- (010) Cd2HgSeTe2 surface (No. 44), slab thickness = 4.6 Å: PET-MAD-S 1.6+D3(BJ) (machine-learned potential) surface energy 0.32 J/m²
- (10-11) hcp Rh surface (No. 194), slab thickness = 8.3 Å: PBE mean distance to the nearest neighbour 2.661 Å, distance between the film's outermost nuclei 6.439 Å, shortest distance between two atoms 2.654 Å
- CuNiSn8 (C222): PBEsol formation energy -0.10 eV per atom
- hafnium tin oxide Hf3SnO8 (No. 71): mBJ calculated widest gap near the Fermi level 4.657 eV, calculated gap between filled and empty levels 4.657 eV
- (11-20) CuInSSe surface (No. 156), slab thickness = 8.0 Å: PBE electron affinity 4.49 eV
- (110) chalcopyrite CuAlTe2 surface, slab thickness = 10.8 Å: PBE+D3(BJ) (remark: doubtful: it includes the strain energy of another functional's geometry) surface energy 0.55 J/m²
- In2PAs (I-42d), (110) surface, 17.2 Å film: r2SCAN electron affinity 4.21 eV
- In4Ga2P3Sb3 (No. 156), Ga-site Ti (Ti_Ga) (next to 4 P), doped with 25% titanium: PBEsol lattice constant a 4.303 Å, lattice constant c 20.93 Å, mean distance from the doped site to its 4 nearest neighbours 2.458 Å, change in volume per atom -0.131 %